First-principles data

## tetragonal Ti2Ge (I4/mcm, tetragonal)
PBEsol results
E_f: -0.6 eV per atom

## W2RhCu (I4/mmm)
HSE06 results
E_f: 0.2 eV per atom

## rhombohedral Pb4HgS3Se2 (R3m, rhombohedral)
HSE06 results
E_f: -0.5 eV per atom

## tetragonal Pt6SiGe (I-42m, tetragonal)
LDA results
remark: doubtful: it includes the strain energy of another functional's geometry
E_f: -0.4 eV per atom

## trigonal KLaPbF6 (P3, trigonal)
HSE06 results
E_f: -3.4 eV per atom

## monoclinic KRb3Pd2O4 (Cm, monoclinic)
SevenNet-l3i5+D3(BJ) (machine-learned potential) results
E_f: -1.0 eV per atom

## rhombohedral SrCaO2 (R-3m, rhombohedral)
LDA results
remark: doubtful: it includes the strain energy of another functional's geometry
E_f: -3.2 eV per atom

## LaAuAl (C2/m)
vdW-DF2 results
remark: doubtful: it includes the strain energy of another functional's geometry
E_f: -0.7 eV per atom

## Ta2NbSn3Se6 (P-62m)
LDA results
E_f: -0.7 eV per atom

## orthorhombic La3P2Te (Immm, orthorhombic)
HSE06 results
E_f: -1.8 eV per atom

## trigonal NaLiBe2Sb2 (P-3m1, trigonal)
optB86b-vdW results
E_f: -0.2 eV per atom

## trigonal TiZrPtSe6 (P312, trigonal)
vdW-DF2 results
E_f: -0.9 eV per atom

## cubic NaBaLaWO6 (F-43m, cubic)
LDA results
E_f: -2.9 eV per atom

## CaZn4Se4Te (Imm2)
PBEsol results
E_f: -0.8 eV per atom

## hexagonal MgSn5 (P-62m, hexagonal)
AM05 results
E_f: 0.0 eV per atom

## hexagonal MoPtSe4 (P-6m2, hexagonal)
r2SCAN+rVV10 results
E_f: -0.3 eV per atom